First-principles data

r2SCAN+rVV10 predicts that one N2 molecule in amorphous GeS2 (at one cell's lowest site, centred 3.03 Å from the nearest atom of the undisturbed glass, closest contact N to S 3.17 Å, at rest) (remark: a learned potential made the glass) has a net charge of the molecule from Bader analysis of -0.05 e, a molecular bond length of 1.113 Å, a maximum displacement d$_{max}$ of any glass atom of 0.42 Å and a strain energy stored in the glass of 0.07 eV.